Calculated properties

r2SCAN+rVV10 run on hydroxylated (111) face of MgO carrying 13.1 bridge-bonded OH groups per square nanometer, onto which 8.7 HCl per square nanometer have been adsorbed, surface unit cell of 0.92 nm² (remark: a rebuilt layer, which a real surface needn't reach) finished: Q_Bader (mean) of added Cl bound to 1 Mg = -0.80 e, average Cl-Mg distance for added Cl with 1 bonded Mg neighbors = 2.349 Å
RPBE on r2SCAN geometries run on nickel monoaluminide in Pm-3m, Sb solute, chemical potentials bounded by the elemental phases or spontaneous vacancy formation, competing compounds not considered (remark: the same calculation in r2SCAN missed its lab check; this route is in doubt) finished: equilibrium activation energy Q for diffusion via Al vacancies in the Ni-rich limit, measured from its lowest-energy site = 2.18 eV, equilibrium Ea for Al-vacancy-assisted diffusion from the ground-state site, Al-rich = 3.22 eV
ωB97X-D3(BJ) run on reactant complex of the gas-phase reaction MoH2Cp2 + SiF(OSiH3)3 → MoH2CpF + Si(OSiH3)3(cyclo[CHCHCHCHCH]), singlet; second reactant: a molecular model of a fluoride; surface modeled: silica finished: relative entropy at 298 K and 1 bar (vs. separated reactants) = -180.5 J/(mol K), Hirshfeld charge of the first reactant fragment = 0.07 e
PBEsol run on diffusion of the Ta vacancy in bulk WC-type TaN (remark: not checked against measurements) finished: migration energy = 1.88 eV
PBEsol on HSE06 geometries run on ferroelectric orthorhombic hafnium oxide, Ta substituting for Hf complexed with Zr substituting for Hf, charge 0, spin 1/2, about C1 symmetry, nucleus: Ta with 7 O at 2.02 to 2.26 Å, part of the defect and with the most spin (remark: transition-metal guests' couplings missed their lab check; much of the isotropic part may be the PAW potential's error; the PAW potential made test molecules' isotropic parts too large; the electron may be partly the host's own; the orbital term is left out, and may be large; the isotropic part lacks core polarization) finished: A_iso(¹⁸¹Ta) = -270 MHz
PBEsol ΔSCF on r2SCAN+rVV10 geometries run on adsorbate-free Si(111) (2×2) surface with adatoms and rest atoms, C atom (in CH3; bonded to 3 H, and to Si of the surface; one of 2 alike) of reacted InMe3 (split into CH3In (on Si) and 2 × CH3 (on Si)), surface coverage 0.65 nm⁻² (remark: not checked against measurements; the real surface's full reconstruction is left out; other products may be lower) finished: C 1s BE shift relative to C coordinated to 3 H and one In in trimethylindium (TMI) vapor = -0.78 eV
B3LYP-D4/C-PCM run on F⁻-induced Si–N bond scission in Si(NH2)2(OH)-NHSiH3 (a cluster representing silicon nitride) in water, with 1 more explicit water and 1 M etchant, adduct-forming associative path (remark: this method missed its lab check; with so few waters the barrier may be far off; ωB97M-V's Si-N barriers are far below those from measured etch rates) finished: ΔG at 25 °C from the lower to the upper of the two points defining the ωB97M-V barrier = 71.5 kJ mol⁻¹
ωB97M-V/SMD//B3LYP-D4 run on the aqueous cleavage of the Si-Si bond of Si(OH)3-SiH2SiH3 (a cluster model of silicon) by HF, 3 further explicit waters, etchant at 1 mol/L, associative path (remark: this method missed its lab check) finished: electronic part (gas phase) of the Gibbs activation barrier at 25 °C = 54.4 kJ mol⁻¹, continuum solvation contribution to ΔG‡ at 25 °C = -45.5 kJ mol⁻¹, zero-point component ΔE_ZPE of the Gibbs activation energy at 25 °C = 5.6 kJ mol⁻¹, thermal enthalpy contribution to the Gibbs free energy of activation at 25 °C = -0.9 kJ mol⁻¹, contribution of the entropy of activation to ΔG‡ at 25 °C (−TΔS‡) = 51.2 kJ mol⁻¹
r2SCAN+rVV10 run on ZrSiO4 glass, reaction Si-O + H2 → Si-H + H-O of one molecule with one Si-O bond, transition state for attack on a representative 1.64 Å Si–O bond, attacked Si coordinated by 4 O, leaving O by 2 Si at 120° to that bond (remark: a learned potential made the glass; other bonds change too; the highest of 2 saddles) finished: imaginary wavenumber ν̃‡ with the spectator glass atoms fixed = 1092 cm-1, r(Si_attacked–O_leaving) = 1.82 Å, distance between the attacked Si and the attacking H of the molecule = 1.63 Å, distance between the attacking H of the molecule and the transferred H = 1.21 Å, separation between the departing oxygen and the hydrogen being transferred = 1.12 Å
PBEsol on r2SCAN geometries run on CoSi2 in Fm-3m, Ca migration by the vacancy mechanism, on Si's site, paired with a vacancy of Si (remark: not checked against measurements; the host rearranges differently round the pair and the lone vacancy) finished: Eb(solute–vacancy), with Eb > 0 for attraction = 3.25 eV
DD-r2SCAN run on monoclinic ZrO2 in P21/c, interstitial N, net spin 1 μB at charge +4 and 0 μB at charge +3, in a metastable form at charge +3 (remark: one charge is never the lowest (negative U); such values missed their lab check) finished: vertical PL energy, conduction band electron captured by the defect at q = +4 = 2.92 eV
r2SCAN+rVV10 run on isolated Ta adatom on Mo(110) with a 0.5 ML (2×1) overlayer of O occupying threefold hollow sites, surface reaction allowed (remark: this method missed its lab check; it reacts with the surface, and a lower structure may well be missing) finished: −E_ads, relative to the free atom (positive for stable adsorption) = 6.89 eV